Crystal; Space group; Case; Functional; Remark; Result
tetragonal Mg2TiO4; -; W_{Ti}, 1 in every 4 substituted; r2SCAN meta-GGA; -; "net spin magnetisation per cell 1.998 μ_B; largest local magnetic moment (spin contribution) 1.228 μ_B"
SnGeSiC7; Cm; -; r2SCAN meta-GGA; -; "D_calc 5.231 g/cm3; nearest-neighbor distance averaged over all atoms 1.676 Å; unit cell dimension a 15.67 Å; b lattice parameter 2.970 Å; lattice parameter c 4.295 Å; cell angle beta (conventional cell) 105.4 deg"
Hf8C4N; R-3m; -; DFT (PBEsol); -; volume per atom 14.7 Å³ per atom
(001) CsTiTe2 surface; C2/c; slab thickness = 8.8 Å; HSE06 hybrid DFT; -; "nearest-neighbor distance averaged over all atoms 2.953 Å; geometric slab thickness excluding atomic radii 7.660 Å; shortest nearest-neighbor distance 2.518 Å"
(110) ZrNiBi surface; F-43m; slab thickness = 11.0 Å; DFT-LDA; doubtful: it includes the strain energy of another functional's geometry; surface formation energy 1.16 J/m^2
(10-10) CeBr3 surface; P63/m; slab thickness = 13.8 Å; DFT (PBEsol); -; largest local magnetic moment (spin contribution) 0.988 μ_B
Sc2Pd2Ag; P4/mbm; neutral B_{i}, vs. pure elements, 30 atoms/cell; r2SCAN+SOC; doubtful: it includes the strain energy of another functional's geometry; ΔE_f 1.03 eV
(110) CdZnTe2 surface; Pmc21; slab thickness = 3.8 Å; HSE12; -; VBM depth below vacuum 6.04 eV